Computed values

compound, symmetry, system, functional, remark, result
"Si0.5Ge0.5(100) surface with OH on the Si atom and H on the Ge atom of every dimer, on alternating sides of the dimer row", -, "etch step (*Ge)2(*GeH)Si(OH) + HF(g) → (*Ge)(*GeH)SiF(OH) + *GeH (HF breaking the Si-Ge back bond), at the Si that starts bonded to O at 1.66, Ge at 2.38, Ge at 2.39 and Ge at 2.46 Å, whose 2.38 Å bond breaks, 1.22 nm² cell", rev-vdW-DF2//r2SCAN+rVV10, r2SCAN+rVV10 missed its lab check on barriers; one random arrangement of the alloy, activation energy from the adsorbed state 1.64 eV; TS energy relative to isolated reactants 0.98 eV; reverse activation energy 1.55 eV
HZO, Pc, "W_Hf–Mg_Hf pair, an ordered alloy, in its lowest form at each charge", HSE06 hybrid DFT, not checked against measurements, "formation energy relative to the unstrained crystal at -1.5% hydrostatic volume strain, defect charge 0 -76 meV; formation energy relative to the unstrained crystal at +1.5% hydrostatic volume strain, defect charge 0 47 meV; change in defect formation energy at -2% biaxial strain in the (001) plane for charge state 0 -205 meV; change in defect formation energy at -1% strain under uniaxial stress along [100], charge state 0 -10 meV; change in defect formation energy at +1% strain under uniaxial stress along [100], charge state 0 -10 meV"
F in a subsurface interstitial site of stepped Ir(211), -, "the most weakly bound atom of an adsorbed layer of 9.6 F atoms/nm² (7 per cell), with the others left on the surface, most stable site up to 2.15 Å deep", BEEF-vdW on rescaled rev-vdW-DF2 geometries, "the same calculation in rev-vdW-DF2 missed its lab check on pure metals; metastable, as a structure with a displaced host atom lies over 1 eV lower", energy relative to the adsorbed state F* 5.16 eV
cyclo[CH2CH2CH2CH2CH2CH2CH2CH2]_ads → cyclo[CH2CH2CH2CH2CH2CH2CH2CH]_ads + H_ads at the platinum (111) surface, -, -, harmonic transition-state theory on optB88-vdW//rev-vdW-DF2, the same calculation in rev-vdW-DF2 missed its lab check on barriers, "log10(k1/s⁻¹), forward step, T = 200 °C 4.9; log10(k1/s⁻¹), forward step, T = 300 °C 6.3; log10(k1/s⁻¹), forward step, T = 400 °C 7.2; lg(k_rev/s⁻¹) at 300 °C, site-normalised, unit coverages 6.3; log10 of the reactive uptake coefficient per gas-surface collision at T = 300 °C -1.7"
reaction SiH3Cl* → SiH3* + Cl* on Si-terminated MnP-type RhSi(011) (axes b < a < c) precovered with 12.6 Si per nm², -, 1.58 nm² cell, r2SCAN+rVV10//rev-vdW-DF2, the same calculation in rev-vdW-DF2 missed its lab check on clean surfaces' barriers; the search may have missed a lower arrangement of the layer; it binds differently on the clean surface; the clean surface's value is doubtful, "ΔEa,app (covered − clean), with gas-phase reference states 0.78 eV"
"V_O–N complex near the a-SiO2/a-InGaZnO4 interface, model 2", -, 6.6 Å into the amorphous InGaZnO4 from interface 1, HISS, one site in one model; the passivant doesn't stay bonded at the defect; the defect moves or rebonds away from this site; includes a wider rearrangement of the stack; an unsure charge correction; the same calculation in HSE06 missed its lab check, "ε(+5/+4) − E_VBM, a-InGaZnO4 1.26 eV"
amorphous Ga-Zn oxide (Ga:Zn = 1:1), -, "O atom (bonded to 2 Ga and 2 Zn; 2.80 Å from the defect) at an O vacancy holding one H (charge -1; as H on metal; the missing O was bonded to 2 Ga and 2 Zn; nearest metals Ga at 1.7 Å, Zn at 2.1 Å, Ga at 2.3 Å, Zn at 2.4 Å and Zn at 2.8 Å)", r2SCAN meta-GGA, such values missed their lab check; a learned potential made the glass; it may ionize in a larger cell; metals trap two of the electrons, ¹⁷O quadrupole coupling constant (C_Q) 3.13 MHz; electric-field-gradient (EFG) asymmetry η 0.80
gaseous CoCl(OH), -, name: chloro(hydroxo)cobalt, binary-encounter-Bethe (BEB) theory on Hartree-Fock orbitals with an ωB97M-V threshold, not checked against measurements, total EI cross section (12 eV) 0.0352 Å²; total EI cross section (15 eV) 0.874 Å²; total EI cross section (20 eV) 2.50 Å²
parallel bilayer GaSe with AbbA BccB stacking, -, "under a vertical pressure of 2 GPa, sites lettered from the bottom, anions in capitals", HSE06-D3(BJ) on r2SCAN+rVV10 geometries, not checked against measurements, potential step (top vacuum minus bottom vacuum) -29.5 mV
alpha-cristobalite SiO2 (101) surface carrying 4.9 × 10¹⁴ single silanols/cm², -, "gain peak (mostly the C-H stretch of CH bonded to two C and O) in the infrared difference spectrum (after less before, reacting groups only, field normal to the surface, 20 cm-1 line width) of the step O-H* + Hf(OiPr)4 → O-Hf(OiPr)3* + iPrOH, 1.6 nm² cell", r2SCAN+rVV10, such values missed their lab check in r2SCAN+rVV10; the product may have lower forms, harmonic frequency 2978 cm⁻¹
low-density amorphous structure of InGaZnO4 at 5.24 grams per cubic centimetre, -, "O atom (neighbours Zn at 2.03 Å (which has 4 O), Ga at 2.13 Å (5 O), In at 2.23 Å (6 O), In at 2.29 Å (6 O)), defect-free, quenched sample 5, 1 eV broadening, energy scale calibrated to ZnO's measured peak", r2SCAN with a full core hole, not checked against measurements; a learned potential made the glass, O K-edge XAS peak cross-section (1st of 2 peaks) 1.15 Mb; maximum cross-section σ_max of O K-edge absorption peak 2 of 2 0.85 Mb
"m-HfO2(-111) surface, modified from bare by replacing O with 2 Cl (5.3 nm⁻²)", -, "recoil ejection of HfCl2 from the surface, kick along the outward normal to the group HfCl2 as a whole with ligands that it shared with its neighbours, which has 4 Hf-O and 2 Cl-Hf bonds to the surface and whose Hf lies 5.73 Å below the highest atom, 1.31 nm² cell at 0 K", r2SCAN meta-GGA, on a coarse k-mesh that may miss the band edges, calculated slab band gap before the recoil 3.77 eV